DFT results

1. Sr₅MgIn₄, slab model of the (110) surface, ≈9 Å thick, In → Hg substitution at the outermost In sites: LDA (remark: doubtful) DOS within ~0.2 eV of E_F 0.731 states/eV per atom
2. ZrNbMo₂Cr₄C₄ (I4mm, no. 107): HISS calculated energy gap 0.00 eV
3. Co2Ni, (001) film, about 10 Å thick ({100} on the underlying cubic axes): r²SCAN DOS within ~0.2 eV of E_F 0.823 states/eV per atom, largest atomic spin magnetic moment 2.009 Bohr magnetons
4. HgSnS (P-1): r²SCAN calculated E_gap (HOMO-LUMO) 0.000 eV